Simulation summary

When Mo$_{2}$Cr$_{2}$CN$_{3}$ (#164) is calculated with DFT (LDA) (remark: doubtful: it includes the strain energy of another functional's geometry), the ΔE$_{f}$ is -0.69 eV per atom.

We ran DFT-PBE on BaSrCa2Ti4O12 (I4/mmm) (+2% biaxial strain in the (001) plane) and found that its volume is 12.5 A^3/atom.